Calculated properties

Within r2SCAN, NbRh5 in Cmmm (-1.6% biaxial strain in the (010) plane) is found to have an average volume per atom of 14 Å³/atom. Within HSE06, K₂O₄PTl in Imm2, orthorhombic (-1.5% (001) biaxial strain) (remark: doubtful) is found to have an orientationally averaged effective hole mass (harmonic average) of 1.121 mₑ. CSe2 in R-3c was studied in SCAN, where its computed band-gap energy equals 2.3 eV. Within PBEsol, tetragonal beta-bismuth sesquioxide is found to have a single-crystal elastic constant C33 of 85.64 GPa, a single-crystal elastic constant C44 of 31.64 GPa, a ν_VRH of 0.120, a longitudinal acoustic velocity (polycrystalline average) of 2.720 km/s, a transverse sound velocity vt of the polycrystalline aggregate of 1.788 km/s and a Debye characteristic temperature from elastic data of 227.8 K. In experiments on Bi2O3 (α, P21/c), the Debye temperature is 316 K.